{"compound": "YMgGe", "space_group": "I4/mmm", "system": "substitutional Sb on the Ge site, site fraction 1/10", "method": "DFT-LDA", "density of electronic states g(E) within roughly 0.4 eV on either side of the Fermi level [states/eV per atom]": 0.347}
{"compound": "Bi2AgK2Cs3", "space_group": "C2/m", "method": "PET-MAD-S 1.6 (machine-learned potential)", "average volume per atom [Å³ per atom]": 43.0}
{"compound": "SrNi2Ga2", "space_group": "Fddd", "system": "(010) surface, 7.8 Å film", "method": "DFT-LDA", "remark": "doubtful: it includes the strain energy of another functional's geometry", "E_surf [J m-2]": 1.25}
{"compound": "MoTiW2Te8", "space_group": "Pmm2", "method": "r2SCAN+rVV10", "density of electronic states g(E) within roughly 0.4 eV on either side of the Fermi level [states/eV per atom]": 0.412}
{"compound": "cerium monosilicide (CeSi)", "space_group": "Pnma", "system": "(010) facet, 3.8 Å thick layer", "method": "MACE-MPA-0 (machine-learned potential)", "E_surf [J m-2]": 1.02}
{"compound": "Bi4RhLa2", "space_group": "P-4m2", "system": "neutral Bi vacancy (site 3 of 3), 28-site supercell", "method": "HSE06 hybrid DFT", "density of electronic states g(E) within roughly 0.4 eV on either side of the Fermi level [states/eV per atom]": 0.527}
{"compound": "ordered Ta0.5Nb0.5Ru2Rh", "space_group": "Pmm2", "system": "neutral Nb vacancy, 32-site supercell", "method": "DFT (PBEsol)", "density of electronic states g(E) within roughly 0.4 eV on either side of the Fermi level [states/eV per atom]": 1.045}
{"compound": "In3HfSc2 (110) surface", "space_group": "P4/mmm", "system": "6.7 Å thick layer", "method": "r2SCAN meta-GGA", "E_surf [J m-2]": 1.16}
{"compound": "AlZnLa (110) surface", "space_group": "C2/m", "system": "7.9 Å thick layer", "method": "r2SCAN+SOC", "workfunction [eV]": 3.16}
{"compound": "ordered Ga0.5Al0.5Sb", "space_group": "P-4m2", "system": "neutral Sb-on-Ga antisite defect (site 2 of 2), 48-atom cell, μi = μi(pure element)", "method": "r2SCAN+D3(BJ)-ATM+SOC", "remark": "doubtful: it includes the strain energy of another functional's geometry", "ΔEf [eV]": 2.12}
{"compound": "MnTlCs2Cl6", "system": "(110) film, slab thickness of about 8 Å, indexed in the ordered cell, Cl atoms nearest the surface replaced with Br", "method": "DFT-LDA", "net spin moment [Bohr magnetons per atom]": 0.40}
{"compound": "Mg3AuN", "space_group": "Pm-3m", "system": "neutral Au vacancy, 40-atom cell, from the pure elements", "method": "HSE06 hybrid DFT", "remark": "doubtful: it includes the strain energy of another functional's geometry", "ΔEf [eV]": 1.76}
{"compound": "Ga2Rh5Ge", "space_group": "Pbam", "system": "neutral Ge-on-Ga antisite defect, 32-site supercell", "method": "DFT (PBEsol)", "density of electronic states g(E) within roughly 0.4 eV on either side of the Fermi level [states/eV per atom]": 0.538}
{"compound": "ordered Hf0.25Zr0.75P", "space_group": "P3m1", "system": "neutral P vacancy (site 4 of 4), 32-atom cell, μi = μi(pure element)", "method": "AM05", "remark": "doubtful: it includes the strain energy of another functional's geometry", "ΔEf [eV]": 4.13}
{"compound": "La8As3Se5", "space_group": "R-3m", "system": "Br substituting for Se (site 1 of 3), 1 in 10", "method": "r2SCAN meta-GGA", "lattice parameter along the a axis [Å]": 8.686, "c-axis length [Å]": 21.32, "average of the 6 shortest interatomic distances from the doping site [Å]": 3.162, "volume change per atom [%]": 0.089}
{"compound": "Mg5NiZn4", "space_group": "P4/mmm", "system": "(110) surface, 9.0 Å film", "method": "DFT-LDA", "density of electronic states g(E) within roughly 0.2 eV on either side of the Fermi level [states/eV per atom]": 0.392}
{"compound": "Co3Ag2", "space_group": "P3m1", "method": "SOGGA", "remark": "doubtful: it includes the strain energy of another functional's geometry", "ΔHf [eV atom⁻¹]": 0.29}
{"compound": "In3Pt2La3", "space_group": "P-62m", "system": "neutral La vacancy, 24-site supercell", "method": "r2SCAN meta-GGA", "density of electronic states g(E) within roughly 0.4 eV on either side of the Fermi level [states/eV per atom]": 0.673}
{"compound": "Ba2SnSb2", "space_group": "C2/m", "method": "HSE06 hybrid DFT", "density of electronic states g(E) within roughly 0.4 eV on either side of the Fermi level [states/eV per atom]": 0.304}
{"compound": "PbLaO2Cl", "space_group": "P21/m", "system": "substitutional Zr on the La site, site fraction 1/6", "method": "DFT (PBEsol)", "substitution energy [eV]": 2.00}
{"compound": "D019 Ir3W (10-10) surface", "system": "19.0 Å thick layer", "method": "TM", "remark": "doubtful: it includes the strain energy of another functional's geometry", "E_surf [J m-2]": 3.65}
{"compound": "ordered Mg0.25Cd0.5Zn0.25S", "space_group": "R3m", "method": "GAM", "mean electronic dielectric constant ε∞": 4.873, "isotropically averaged refractive index n(λ → ∞)": 2.208}
{"compound": "GaFrP", "space_group": "Immm", "method": "r2SCAN+SOC", "density of electronic states g(E) within roughly 0.4 eV on either side of the Fermi level [states/eV per atom]": 0.196}
{"compound": "AgGaO2", "space_group": "Pna21", "method": "SevenNet-0 (machine-learned potential)", "ΔHf [eV atom⁻¹]": -1.20}